Calculated properties

When a CuInP2S6-type monolayer of CuGaP2S6 in its polar form (the polar form is taken with its dipole pointing up, doped by two symmetric gates, carriers at 300 K, atoms held fixed) is calculated with DFT (LDA) (remark: not checked against measurements; rough if the carriers fill a light pocket), the Fermi level position with respect to the VBM for 10×10¹³ holes/cm² is -97 meV, the Fermi level position with respect to the VBM for 3×10¹³ holes/cm² is -23 meV, the Fermi level position with respect to the VBM for 1×10¹³ holes/cm² is 18 meV, the EF − E_CBM at an electron doping of 1×10¹³ cm⁻² is 78 meV and the EF − E_CBM at an electron doping of 3×10¹³ cm⁻² is 199 meV.
When a Zr atom (bonded to 4 Cl, and to 3 F of the surface) of intact adsorbed ZrCl4 on fluorinated monoclinic HfO2(-111) surface (18.3 F/nm²) (0.76 nm⁻² coverage) is calculated with PBEsol ΔSCF on r2SCAN+rVV10 geometries (remark: not checked against measurements; the surface is metastable, as it has a lower form; partly dissociated, with a bond stretched by over 18%; less sure for a transition metal in a compound), the ΔEB(Zr 3d5/2) relative to Zr bound to 4 Cl in ZrCl4(g) is -0.56 eV.
When Ga incorporated on the Al sublattice in wurtzite aluminum nitride (charge-neutral) is calculated with r2SCAN + T-matrix (remark: not checked against measurements), the first (lowest) phonon-scattering resonance frequency, from phase shifts, whether sharp or broad is 5.9 THz.
We ran r2SCAN molecular dynamics on the recoil ejection of Si2HCl3 from the surface of initially bare Si(100), with buckled dimers (p(2×2)), then modified (added HCl: 6.8 per nm²) (kick along the outward normal to the group Si2HCl3 as a whole, which has 2 Si-Si bonds to the surface and whose Si lies 3.16 Å below the highest atom, 1.18 nm² cell at 0 K) (remark: this method missed its lab check on differences between elements' cohesive energies; a weaker kick already tears the group apart; the threshold for a recoil of one of its atoms alone could be quite different) and found that its critical recoil energy is 22.6 eV and its threshold recoil energy normalized to the frozen-atom removal energy is 4.53.
We ran r2SCAN+rVV10 on the etch step *OH + *OH → *O + H2O(g) (H2O forming from OH and a neighbouring OH; once the site has reacted with 2 HF) on bare β-Ga2O3(010) (1.37 nm² cell) (remark: not checked against measurements; a better way to the gas may need less; the product is barely a minimum; the surface is metastable, as it has a lower form) and found that its E_des of the gaseous product is 1.15 eV.
When the gas-phase reaction Rh(Me-amd)(CO)2 + Br → Rh(CH3NC(CH3)NCH2)(CO)2 + HBr (Me-amd: N,N'-dimethylacetamidinate) is calculated with PW6B95-D3(BJ) on a saddle from the learned potential OrbMol-v2 (remark: not checked against measurements; DFT didn't confirm this saddle), the E_elec(TS) − E_elec(separated reactants) on the doublet surface is -43.8 kJ mol⁻¹.
When CH3* on CO-precovered Ru(0001), 9.8 CO nm⁻² (surface cell area 1.02 nm²) is calculated with r2SCAN+rVV10//rev-vdW-DF2 (remark: the same calculation in rev-vdW-DF2 missed its lab check on clean surfaces), the surface binding energy of the adsorbate, Eb (negative if bound) is -2.07 eV and the coverage-induced change in adsorption energy from the clean surface (positive if weaker) is 0.39 eV.
When an In atom (with a share of the trapped electrons; neighbours O at 2.11, 2.21, 2.23 and 2.24 Å; nearest metal In at 2.81 Å; 2.28 Å from the defect) at an O vacancy holding one H (charge -1; as H on metal; the missing O was bonded to 4 In; nearest metals In at 2.0 Å, In at 2.3 Å, In at 2.3 Å, In at 2.3 Å and In at 3.6 Å) in amorphous In-Ga oxide (In:Ga = 3:1) is calculated with DFT-r2SCAN (remark: a learned potential made the glass; it may ionize in a larger cell; metals trap two of the electrons, and in HSE06 such forms are almost never as stable as charge +1), the ns(defect) − ns(no defect) within the same atom's sphere is 0.14.
We ran HSE06 on r2SCAN geometries on the O atom (of those within 4 Å) whose 1s level changes most at an O vacancy (charge 0) in amorphous In-Ga-Zn-O (In:Ga:Zn = 1:3:2) (remark: such values missed their lab check; a learned potential made the glass; some sites include a lasting rearrangement of the glass) and found that its ¹⁷O quadrupole coupling constant magnitude C_Q averaged over the 4 sites where the ¹⁷O bonds to 1 In, 2 Ga and 1 Zn is 2.58 MHz and its ¹⁷O quadrupole coupling constant magnitude C_Q averaged over the 3 sites where the ¹⁷O bonds to 1 In, 1 Ga and 1 Zn is 5.25 MHz.
We ran DFT-r2SCAN on an O atom (bonded to 2 In and 1 Ga; 2.56 Å from the defect) at an O vacancy with one H 4.4 Å away (charge +1; as H on metal; the missing O was bonded to 1 In and 2 Ga; the metals nearest to the vacant site are Ga at 2.1 Å, Ga at 2.5 Å, In at 2.7 Å, In at 3.1 Å and Ga at 3.2 Å) in amorphous oxide of In and Ga in the atomic ratio 2:1 (remark: not checked against measurements; a learned potential made the glass; without the cell's charged background, about 0.2 eV higher per unit of positive charge; with the core hole its sign may differ) and found that its initial-state ΔBE(O 1s) vs. the O mean in the defect-free film is -0.07 eV and its O 1s binding energy shift without final-state effects, relative to the same atom in the absence of the defect is -0.08 eV.
When the band of the C-H stretch of CH3 bonded to Ga and Mo (the higher in wavenumber of 2 such; one mode per cell) at the reacting site after the step GaMe3 → GaMe2* + Me* on bare Mo(110) (1.1 nm² cell) is calculated with DFT-PBEsol (remark: the product may have lower forms), the mean bond length ⟨r⟩ of the stretching bonds is 1.104 angstrom.
We ran ωB97M-V/SMD//B3LYP-D4 on the second transition structure in the aqueous cleavage of the germanium-germanium bond of GeH2(GeH3)-GeH3 (a cluster model of germanium) by OH⁻ (4 further explicit waters, etchant at 1 mol/L, direct path with no adduct; at this point: H transfer) and found that its q_IAO(central Ge) is 0.67 e and its IAO atomic charge on the departing Ge atom is -0.04 e.
We ran harmonic transition-state theory on RPBE//rev-vdW-DF2 on the reaction Mo((CH3)3CN)2(NH)* → Mo((CH3)3CNH)((CH3)3CN)N* on Mo/N-terminated β-Mo2N(001) and found that its log10(kf/s⁻¹) at 200 °C is -1.7, its log10(kf/s⁻¹) at 300 °C is 0.9, its log10(kf/s⁻¹) at 400 °C is 2.8 and its base-10 logarithm of the reverse reaction rate constant in s⁻¹ at 300 °C is 1.1.
We ran PBEsol on HSE06 geometries on a Ga vacancy with added H (charge -2; 3.0 Å into the amorphous InGa3Zn2O8 from the interface; nearest its centre are H at 0.4 Å, O at 1.2 Å and O at 1.9 Å) in a stack of amorphous HfO2 on amorphous InGa3Zn2O8 (remark: atoms' shifts narrowly missed their lab check; one small model of the interface; includes a wider rearrangement of the stack; an unsure alignment) and found that its initial-state contribution to the defect-induced In 3d binding-energy shift ΔEB of an individual atom 3.0 Å from the defect center (algebraically lower of 2 distinct shifts at that distance) is -0.38 eV, its initial-state In 3d BE shift due to the defect for the atom with the higher of 2 distinct values 3.0 Å from its center is -0.05 eV, its defect-induced O 1s core-level binding-energy shift without final-state effects, for an individual atom 3.0 Å from the defect centre is 0.39 eV, its defect-induced O 1s core-level binding-energy shift without final-state effects, for an individual atom 3.1 Å from the defect centre is 0.17 eV, its defect-induced In 3d core-level binding-energy shift without final-state effects, for an individual atom 3.2 Å from the defect centre is -0.42 eV and its defect-induced O 1s core-level binding-energy shift without final-state effects, for an individual atom 3.2 Å from the defect centre is 0.08 eV.
When mode I cleavage on (10-10) in silicon dioxide (space group P3121, trigonal) (α-quartz, cut through a 0.61 Å interplanar gap, terminations Si and O) is calculated with DFT-r2SCAN, the decohesion stress at 0.15 Å opening without atomic relaxation is 24.0 GPa, the decohesion stress at 0.3 Å opening without atomic relaxation is 40.8 GPa, the decohesion stress at 0.45 Å opening without atomic relaxation is 51.4 GPa, the decohesion stress at 0.6 Å opening without atomic relaxation is 56.8 GPa, the decohesion stress at 0.72 Å opening without atomic relaxation is 58.0 GPa and the decohesion stress at 0.8 Å opening without atomic relaxation is 57.5 GPa.
When Fe incorporated on the Hf sublattice in HZO (space group Pc, monoclinic) (polar orthorhombic phase, Hf and Zr in alternate (001) planes, charge +1, spin 5/2, about C1 symmetry, nucleus: Zr with 7 O at 2.03 to 2.25 Å, 3.31 Å from the atom with the most spin) is calculated with r2SCAN on HSE06 geometries (remark: hardly checked against measurements for such a metal; a lower, rearranged state exists; the isotropic part lacks core polarization; in a test radical the isotropic part was over 25% off the all-electron value), the axial hyperfine parameter b of ⁹¹Zr (defined by A∥ = a + 2b) is -0.38 MHz.